Computed values

r²SCAN+rVV10 gives K2Ta3Ru8In2Sn5 (space group P4/mmm) a ρ of 10.13 g/cm3, a crystal binding energy relative to isolated atoms of 5.48 eV per atom and a density of states at the Fermi level of 0.223 per eV per atom.
derived from HSE06, and from a hydrogen-like model (on r²SCAN's band mass), and from the study of a defect (r²SCAN, against HSE06's band edges) predicts that interstitial H in InAlO3 (space group C2/m) has a H⁺ formation energy at the hydrogen donor level of 1.96 eV.
DFT-r2SCAN gives Mn$_{31}$OsN$_{32}$ (space group Pm$\bar{3}$m) a modulus of rigidity of 124 GPa and an E of 309 GPa.
DFT-r2SCAN gives TlAgMgCdSe$_{4}$ (space group I$\bar{4}$) a mean atomic volume of 28.4 Å^3/atom.
DFT-r2SCAN gives the (110) surface of Mg3Ni4P4 (space group Immm) (no spin) a work function φ of 3.97 eV.
DFT-r2SCAN gives Hf5BSb3 (space group P63/mcm) a ρ of 12.09 g/cm3, an energy relative to competing phases of -10 meV atom⁻¹, a crystal binding energy relative to isolated atoms of 5.75 eV per atom and a density of states at the Fermi level of 0.29 per eV per atom.
r²SCAN+rVV10 gives BiTeS (space group C2/m) a ρ of 6.71 g/cm3, an energy relative to competing phases of 53 meV atom⁻¹, a crystal binding energy relative to isolated atoms of 2.99 eV per atom and a density of states at the Fermi level of 0.05 per eV per atom.
DFT-r2SCAN predicts that Zn$_{18}$InZr$_{20}$N$_{40}$ (space group P1) has a magnetic moment per atom of 0.00 μ_B/atom.